{"formula": "BNZr4", "sg": "Cmmm, no. 65", "case": "(010) surface", "xc": "r2SCAN", "work function [eV]": 3.03}
{"formula": "Hf2Ni2Si3", "sg": "Cmcm", "case": "(112) surface, no spin", "xc": "r2SCAN", "work function [eV]": 4.31}
{"formula": "La3P2S", "sg": "Immm, no. 71", "case": "(010) surface", "xc": "r2SCAN+rVV10", "work function [eV]": 2.70}
{"formula": "L21 MnNi2Sb", "case": "(110) surface", "xc": "r2SCAN", "work function [eV]": 4.39}
{"formula": "tantalum carbide (Ta3C2)", "sg": "R-3m, no. 166", "case": "(01-15) surface", "xc": "r2SCAN", "work function [eV]": 4.01}
{"formula": "silver molybdenum chloride (Ag2MoCl6)", "sg": "R-3, no. 148", "case": "(10-14) surface", "xc": "r2SCAN+rVV10", "work function [eV]": 6.38}
{"formula": "hexagonal chromium disilicide", "case": "(0001) surface, treated as non-magnetic", "experiment": "CrSi2 (C40, P6222): work function = 3.9 eV", "xc": "r2SCAN", "work function [eV]": 4.17}
{"formula": "manganese copper antimonide (MnCuSb2)", "sg": "P-3m1, no. 164", "case": "(11-22) surface", "xc": "r2SCAN", "work function [eV]": 4.57}
{"formula": "BaSr2Ag4", "sg": "Immm", "case": "(105) surface", "xc": "r2SCAN", "work function [eV]": 2.82}
{"formula": "Ge3SbTe6", "sg": "P21/m", "case": "(10-1) surface", "xc": "r2SCAN+rVV10", "work function [eV]": 4.50}
{"formula": "Sr5Rh14B10", "sg": "Fmmm", "case": "(115) surface", "xc": "r2SCAN", "work function [eV]": 3.11}
{"formula": "PdIn2", "sg": "Fm-3m", "case": "(110) surface", "xc": "r2SCAN", "work function [eV]": 4.34}
{"formula": "TaW3", "sg": "Fm-3m", "case": "(331) surface", "xc": "r2SCAN", "work function [eV]": 4.41}
{"formula": "hafnium tantalum boride (Hf2TaB6)", "sg": "P6/mmm, no. 191", "case": "(11-26) surface", "xc": "r2SCAN", "work function [eV]": 4.10}
{"formula": "D023 MnPd3", "case": "(112) surface", "xc": "r2SCAN", "work function [eV]": 4.60}
{"formula": "yttrium aluminum germanide (Y2AlGe3)", "sg": "Pnma, no. 62", "case": "(100) surface", "xc": "PBEsol", "work function [eV]": 4.14}
{"formula": "LiMgIn intermetallic", "sg": "P6_3/mmc, no. 194", "case": "(10-12) surface", "xc": "r2SCAN", "work function [eV]": 3.74}
{"formula": "Hf5Si3N", "sg": "P63/mcm", "case": "(11-22) surface", "xc": "r2SCAN", "work function [eV]": 3.77}
{"formula": "La4ThSb5", "sg": "I4/m", "case": "(310) surface", "xc": "r2SCAN", "work function [eV]": 3.45}
{"formula": "FeB-type hafnium monosilicide", "sg": "Pnma, no. 62", "case": "(210) surface", "xc": "r2SCAN", "work function [eV]": 4.15}
{"formula": "iron gallium boride (Fe10GaB3)", "sg": "Fm-3m, no. 225", "case": "(100) surface", "xc": "r2SCAN", "work function [eV]": 4.46}
{"formula": "NbMoB", "sg": "Cmcm", "case": "(111) surface", "xc": "r2SCAN", "work function [eV]": 4.49}
{"formula": "FeCo4Ni4", "sg": "I4/mmm", "case": "(211) surface", "xc": "r2SCAN", "work function [eV]": 4.47}
{"formula": "Pd4Au3 intermetallic", "sg": "C2/m, no. 12", "case": "(112) surface", "xc": "r2SCAN", "work function [eV]": 5.33}